First-principles data

| Formula | Space group | Functional | Result |
|---|---|---|---|
| NiCo2 | I4_1/amd, #141 | r2SCAN meta-GGA | imaginary dielectric function ε2 (interband only) at 3 eV 18; imaginary dielectric function ε2 (interband only) at 5 eV 4.0 |
| Ag2La | P6/mmm, #191 | r2SCAN meta-GGA | imaginary dielectric function ε2 (interband only) at 3 eV 5.5; imaginary dielectric function ε2 (interband only) at 5 eV 6.5 |
| TaAgSe3 | Cmcm, #63 | r2SCAN meta-GGA | imaginary dielectric function ε2 (interband only) at 0.5 eV 4.2; imaginary dielectric function ε2 (interband only) at 0.75 eV 4.0; imaginary dielectric function ε2 (interband only) at 1 eV 3.3; imaginary dielectric function ε2 (interband only) at 1.25 eV 3.5; imaginary dielectric function ε2 (interband only) at 1.5 eV 4.2; imaginary dielectric function ε2 (interband only) at 2 eV 7.1 |
| Sn3CaBa3 | Cmcm, #63 | r2SCAN meta-GGA | imaginary dielectric function ε2 (interband only) at 3 eV 10; imaginary dielectric function ε2 (interband only) at 5 eV 5.0 |
| RhCaSi2 | Cmcm, #63 | r2SCAN meta-GGA | imaginary dielectric function ε2 (interband only) at 0.5 eV 43; imaginary dielectric function ε2 (interband only) at 0.75 eV 26; imaginary dielectric function ε2 (interband only) at 1 eV 19; imaginary dielectric function ε2 (interband only) at 1.25 eV 19; imaginary dielectric function ε2 (interband only) at 1.5 eV 16; imaginary dielectric function ε2 (interband only) at 2 eV 9.5 |
| Pd6Ca2P | R-3m, #166 | r2SCAN meta-GGA | imaginary dielectric function ε2 (interband only) at 0.5 eV 31; imaginary dielectric function ε2 (interband only) at 0.75 eV 47; imaginary dielectric function ε2 (interband only) at 1 eV 33; imaginary dielectric function ε2 (interband only) at 1.25 eV 27; imaginary dielectric function ε2 (interband only) at 1.5 eV 23; imaginary dielectric function ε2 (interband only) at 2 eV 12 |
| ScIrPtIn | I-4m2 | r2SCAN meta-GGA | imaginary dielectric function ε2 (interband only) at 3 eV 12; imaginary dielectric function ε2 (interband only) at 5 eV 12 |
| Zn2Sr3Si4 | C2/m, #12 | r2SCAN meta-GGA | imaginary dielectric function ε2 (interband only) at 3 eV 13; imaginary dielectric function ε2 (interband only) at 5 eV 6.9 |